DFT results

Q: What does vdW-DF-cx give for rock-salt BaO (space group Fm-3m)?
A: The bulk elastic modulus is 78 GPa.
As measured, it has a bulk modulus of 72 GPa (rock salt, 280 K, adiabatic, Hill average of single-crystal constants, ultrasonic pulse).

Q: What does PBE give for BaMgF4 (space group Cmc21)?
A: The bulk elastic modulus is 57 GPa.
In the lab, it shows a bulk modulus of 60.65 GPa (orthorhombic, 293 K, adiabatic, Hill average of measured single-crystal constants, ultrasonic pulse).

Q: What does BLYP give for lutetium nickel borocarbide (LuNi2B2C) (space group I4/mmm)?
A: The bulk elastic modulus is 171 GPa.

Task: estimate the HSEsol result for alunite (KAl3S2O14H6).
Answer: bulk elastic modulus 65 GPa